Computed values

When SrZrN2 (R-3m) (temperature: 300, bands: hse06, carriers: electrons, doping: 19) is calculated with AMSET without the carriers' screening of phonons (r2SCAN's bands fitted to HSE06's, with spin-orbit coupling), the AMSET-predicted Seebeck coefficient α at room temperature for 10¹⁹ cm⁻³ electron doping is -202 μV/K, the AMSET power factor at room temperature and optimal electron doping is 13.5 μW/(cm K²), the peak n-type thermoelectric power factor S²σ at room temperature along the most favorable axis, from AMSET is 13.9 μW/(cm K²), the n-type power factor anisotropy at room temperature (AMSET, best-axis peak over worst-axis value at the same doping) is 1.0 and the ZT at optimal n-type doping (T = 300 K, assumed κ$_L$) is 0.38.